compound	space group	functional	result
ZnAg	I4_1/amd, no. 141	r2SCAN meta-GGA	Ag-4d N(EF) per eV per Ag atom 0.027; Zn-3d N(EF) per eV per Zn atom 0.004
IrRuNiNb	Pmmm, no. 47	r2SCAN meta-GGA	Nb-4d N(EF) per eV per Nb atom 0.22; Ni-3d N(EF) per eV per Ni atom 0.49; Ru-4d N(EF) per eV per Ru atom 0.79; Ir-5d N(EF) per eV per Ir atom 0.60
Mg5Cu	P4/mmm	r2SCAN meta-GGA	Cu-3d N(EF) per eV per Cu atom 0.055
Au2Ba3P4	C2/m, no. 12	r2SCAN+rVV10	Ba-5d N(EF) per eV per Ba atom 0.62; Au-5d N(EF) per eV per Au atom 0.055; P-3p N(EF) per eV per P atom 0.17
In2Zn3Sr3	Cmcm, no. 63	r2SCAN meta-GGA	Sr-4d N(EF) per eV per Sr atom 0.63; Zn-3d N(EF) per eV per Zn atom 0.007; In-5s N(EF) per eV per In atom 0.033; In-5p N(EF) per eV per In atom 0.71
Ru2CaRbO8	P-3m1, no. 164	r2SCAN meta-GGA	Ca-3d N(EF) per eV per Ca atom 0.065; Ru-4d N(EF) per eV per Ru atom 1.56; O-2p N(EF) per eV per O atom 0.63
Ru2AcSi2	I4/mmm, no. 139	r2SCAN meta-GGA	Ac-6d N(EF) per eV per Ac atom 0.35; Ac-5f N(EF) per eV per Ac atom 0.072; Ru-4d N(EF) per eV per Ru atom 0.34; Si-3p N(EF) per eV per Si atom 0.14
Sr6Ca2Mg	P42/mnm	r2SCAN meta-GGA	Sr-4d N(EF) per eV per Sr atom 1.07; Ca-3d N(EF) per eV per Ca atom 0.66
Ga4La2Sr	Immm, no. 71	r2SCAN meta-GGA	Sr-4d N(EF) per eV per Sr atom 0.38; La-5d N(EF) per eV per La atom 0.79; La-4f N(EF) per eV per La atom 0.064; Ga-4s N(EF) per eV per Ga atom 0.015; Ga-4p N(EF) per eV per Ga atom 0.32
CoHfLa2	Pnma, no. 62	r2SCAN meta-GGA	La-5d N(EF) per eV per La atom 0.93; La-4f N(EF) per eV per La atom 0.11; Hf-5d N(EF) per eV per Hf atom 1.18; Co-3d N(EF) per eV per Co atom 0.57
MoRu2Ge	P4/mmm, no. 123	r2SCAN meta-GGA	Ru-4d N(EF) per eV per Ru atom 0.59; Mo-4d N(EF) per eV per Mo atom 0.96; Ge-4s N(EF) per eV per Ge atom 0.074; Ge-4p N(EF) per eV per Ge atom 0.11
UPdSb2	P4/nmm	r2SCAN meta-GGA	U-6d N(EF) per eV per U atom 0.38; U-5f N(EF) per eV per U atom 0.93; Pd-4d N(EF) per eV per Pd atom 0.27; Sb-5s N(EF) per eV per Sb atom 0.021; Sb-5p N(EF) per eV per Sb atom 0.29
IrPdSe4	P2/m, no. 10	r2SCAN+rVV10	Pd-4d N(EF) per eV per Pd atom 0.19; Ir-5d N(EF) per eV per Ir atom 0.36; Se-4p N(EF) per eV per Se atom 0.26
IrZrBa	P4/nmm, no. 129	r2SCAN meta-GGA	Ba-5d N(EF) per eV per Ba atom 0.98; Zr-4d N(EF) per eV per Zr atom 1.11; Ir-5d N(EF) per eV per Ir atom 0.33
AlY3	P6_3/mmc, no. 194	r2SCAN meta-GGA	Y-4d N(EF) per eV per Y atom 1.01; Al-3p N(EF) per eV per Al atom 0.27
Ga2Co3Ge2	Immm, no. 71	r2SCAN meta-GGA	Co-3d N(EF) per eV per Co atom 0.59; Ga-4s N(EF) per eV per Ga atom 0.036; Ga-4p N(EF) per eV per Ga atom 0.14; Ge-4s N(EF) per eV per Ge atom 0.049; Ge-4p N(EF) per eV per Ge atom 0.16